Simulation summary

Compound; Symmetry; System; Method; Remark; Result
Pt8Cd; I4/mmm, #139; -; GGA-PBEsol; -; formation energy -0.08 eV per atom
Mo2ReSSe5; Cm, #8; -; rev-vdW-DF2; -; formation energy -0.55 eV per atom
hexagonal close-packed Mg; -; +3% biaxial strain in the (0001) plane, other dimensions held; r²SCAN; -; lowest optical phonon at the zone centre (negative if imaginary) 132.3 cm⁻¹
C18H12Br4; P-1; at 6 GPa; DSH; doubtful: the k-mesh, or the interpolation on it, may be too coarse; calculated band gap 2.04 eV